DFT results

Q: What does PBEsol on r2SCAN+rVV10 geometries give for a slab model of the tetragonal Hf0.5Zr0.5O2 (110) surface (P42/nmc, free-standing, 6 cation layers) (Miller indices referred to a 3.6 × 3.6 × 5.2 Å cell, alternating Hf and Zr planes, 1 O each replaced by 2 Cl per surface per 26 Å² cell) (remark: not checked against measurements; the film left that phase as it relaxed, and what it became depends on the search)?
A: The excess energy per surface area (mean of both faces, relative to the crystal and free HCl and H2O at 0 K) is 0.666 J/m², the energy relative to the bulk monoclinic (P21/c) phase and free HCl and H2O at 0 K is 288.3 meV per cation and the magnitude of the difference between its faces' vacuum levels is 0.10 eV.

Q: What does one-shot HSE06 on r2SCAN+rVV10 orbitals and geometries give for a freestanding (111)-oriented cubic Fm-3m HfO2 thin film with a thickness of 5 cation layers (2 F in place of one O, substitution density 2 per 44 Å² on each surface) (remark: not checked against measurements; the film left that phase as it relaxed, and what it became depends on the search)?
A: The excess energy per surface area (mean of both faces, relative to the crystal and free HF and H2O at 0 K) is -0.775 J/m² and the energy relative to the bulk monoclinic (P21/c) phase and free HF and H2O at 0 K is 25.4 meV per cation.